Calculated properties

We ran r2SCAN on tetragonal MgZrPt₆ (111) (No. 123) and found that its vacuum work function is 4.69 eV.

When the point defect P_Te in trigonal Mg₄CdTe₅ (No. 156) is calculated with the study of a defect (r2SCAN+rVV10, against HSE06's band edges, with one trapped carrier's self-interaction removed), the formation energy of the defect with the Fermi level at mid-gap, under growth conditions that favour it is 0.60 eV.

We ran r2SCAN+U on spinel MnRh₂O₄ (100) (on: anion) and found that its H adsorption energy at an anion site is -0.65 eV.

We ran r2SCAN on CuTaO3 (C2/m) and found that its separation between the self-trapped electron level and the bottom of the conduction band is 0.56 eV and its stabilization energy due to electron self-trapping is 0.25 eV.